| Compound | Case | Functional | Remark | Result |
|---|---|---|---|---|
| a-In-Zn-O (cation ratio In:Zn = 2:1) | In atom (bonded to 5 O; 3.29 Å from the defect) at interstitial H (charge -1; as H on metal; nearest metals Zn at 1.6 Å, Zn at 2.4 Å, In at 2.7 Å, In at 3.3 Å and In at 3.4 Å) | DFT (r2SCAN) | not checked against measurements; a learned potential made the glass; usually not the lowest form at this charge; without the cell's charged background, about 0.2 eV higher per unit of positive charge; with the core hole its sign may differ | initial-state indium 1s core-electron binding energy minus its mean value in the film without defects -0.01 eV; defect-induced initial-state shift in the In 1s binding energy of the same atom -0.10 eV |
| α-Al2O3(0001), chlorinated, 5.1 terminal Cl plus 5.1 bridging OH per nm² | reaction O-H* + SiH(NMe2)3 → O-SiH(NMe2)2* + HNMe2 (first ligand exchange), surface cell area 1.37 nm² | r2SCAN+rVV10 | this method missed its lab check on barriers; the path ends above the lowest product, and the step's own rise may be far lower | max(E_j − E_i) over all states i and later states j of the reaction path, including the desorbed state 3.01 eV |
| amorphous SiOCN with 11 at.% H (Si40O40N18C10H14 model) | reaction Si-C + CH3OH → Si-OCH3 + H-C of one molecule with one Si-C bond, single typical site: bond length 1.84 Å, Si under attack with 1 O and 3 C neighbors, departing C with 2 H and 2 Si neighbors and angles to the bond of 105°, 109° and 114° | PBE0-D3(BJ) on r2SCAN+rVV10 geometries | the glass is a bond-switching model | theoretical E_g(Γ) before the molecule arrives 6.46 eV; theoretical E_g(Γ) of the cell in the reactant complex 6.43 eV; theoretical E_LUMO − E_HOMO at Γ for the TS cell 6.25 eV; theoretical band gap E_g of the simulation cell (Γ point, product) 6.44 eV |
| one S atom on free-standing graphene with a single C vacancy whose 3 rim atoms are replaced by N | - | rev-vdW-DF2 on r2SCAN+rVV10 geometries | barely checked against measurements | BE at the most stable site (vs. gas-phase atom, positive if bound) 2.44 eV; deepest-site energy referenced to an adatom on the defect-free sheet -1.60 eV |
| the reaction Rh(CH2CHCH2)3* → Rh(CH2CHCH2)2(CH2CHCH)* + H* on Rh(211) precovered with 7.3 CO per nm² | 1.78 nm² cell | harmonic transition-state theory on rev-vdW-DF2 | this method missed its lab check on clean surfaces' barriers; the barrier may be too high, as the path starts above the reactants' lowest state; any barrier to entering the layer is left out; may be too fast, as any rise to the separated fragments isn't counted | log10 of the reactive sticking probability at 300 °C, assuming no blocking by the layer 0.0 |
| a-Ga-Zn-O (cation ratio Ga:Zn = 2:1) | O atom (bonded to 2 Ga and 1 Zn at 1.81 to 2.08 Å), melt-quench model no. 3, without defects | r2SCAN with semicore states | such values missed their lab check; a learned potential made the glass | ¹⁷O quadrupole coupling constant (C_Q) 3.29 MHz |
| zinc-blende Si0.5Ge0.5 | Re replacing Si, an ordered alloy, charge 0, spin 1/2, about D2d symmetry, nucleus: Ge with 3 Si at 2.41 Å and 1 Re at 2.42 Å, 2.42 Å from the atom with the most spin, mean of 4 alike | DD-PBE0 on HSE06 geometries | the isotropic part lacks core polarization | isotropic ⁷³Ge hyperfine constant 12.9 MHz; ⁷³Ge axial hyperfine parameter b (defined by A∥ = a + 2b) 0.64 MHz |
| HfO2/N-incorporated SiO2 on (001) silicon | Hf atom (bonded to 6 O at 1.93 to 2.32 Å; 5.0 Å into the amorphous HfO2 from the SiO2/HfO2 interface nearest the channel's upper face) in a stack | r2SCAN ΔSCF on HSE06 geometries | atoms' shifts narrowly missed their lab check; one small model of the interface; a final state kept from drawing electrons into an empty level; the frozen core made Hf's shifts 21% too large in test molecules | Hf 4f core-electron binding energy shift (ΔCEBE), with the a-HfO2 interior average set to zero -0.20 eV |